compound & space group & system & functional & remark & result \\
\hline
tetragonal La2Pd4Al3Si & #115 & - & HSEsol & - & density of states within about 0.4 eV of the Fermi energy 0.494 states/eV per atom \\
Ti2Ge & I4/mmm & Pb substituting for Ge, 1 in 10 & HSE06 hybrid DFT & - & density of states within about 0.4 eV of the Fermi energy 0.728 states/eV per atom \\
triclinic TaW2MoS8 & #1 & neutral missing S atom (V(S)) (site 6 of 8), 24-atom cell & DFT-LDA & doubtful: the average over energy may be far from the value at the Fermi level itself, and can even change the other way & density of states within about 0.4 eV of the Fermi energy 0.174 states/eV per atom \\
tetragonal Sc2Rh4ZnAgB & #107 & - & r2SCAN meta-GGA & - & density of states within about 0.4 eV of the Fermi energy 0.223 states/eV per atom; G_Hill 53.80 GPa; Young's modulus E in the Hill approximation 145.8 GPa; mixing energy relative to Sc2Rh4Zn2B and Sc2Rh4Ag2B in the I4/mmm structure -9.008 meV per atom; VRH Poisson's ratio 0.355; longitudinal sound velocity vl (polycrystalline) 5.236 km s⁻¹ \\
hexagonal Ta2NbN3 & #174 & Bi substituting for Ta (Bi(Ta)) (3-fold site), 1 in 12 & rSCAN & - & density of states within about 0.4 eV of the Fermi energy 0.142 states/eV per atom \\
tetragonal Ru5Sn7 & #107 & Bi substituting for Sn (Bi(Sn)) (site 3 of 3), 4.76% Bi & DFT-LDA & doubtful: the average over energy may be far from the value at the Fermi level itself, and can even change the other way & density of states within about 0.4 eV of the Fermi energy 0.733 states/eV per atom \\
monoclinic Co2AgCu2Al5 & #8 & neutral missing Al atom (V(Al)) (6-fold site), 30-atom cell & r2SCAN meta-GGA & doubtful: the average over energy may be far from the value at the Fermi level itself, and can even change the other way & density of states within about 0.4 eV of the Fermi energy 0.436 states/eV per atom \\
FeCoSn4 & I422 & neutral Co vacancy, 24-atom cell & BEEF-vdW & - & density of states within about 0.4 eV of the Fermi energy 0.669 states/eV per atom; electron spin polarization in an energy window around EF -31.08 %; net spin magnetic moment per cell 9.524 μ_B; largest local spin magnetic moment μ_spin 2.196 μ_B \\